{"formula": "single H2O inserted into amorphous In-Ga-Zn oxide (4:1:1 cation ratio) as an intact molecule or an OH pair", "case": "at a site beside a void where it rests at charge 0 as two hydroxyls, with O bonded to In at 2.29 Å, In at 2.30 Å, In at 2.36 Å, and O bonded to In at 2.16 Å, In at 2.26 Å, In at 2.29 Å, Fermi level at the conduction band minimum, against water vapour", "xc": "HSE06", "remark": "a learned potential made the glass; not checked against measurements, and a related check on crystals missed; without dispersion; one site in one model; includes a lasting rearrangement of the glass", "energy required to form the defect in charge state 0 [eV]": -1.14}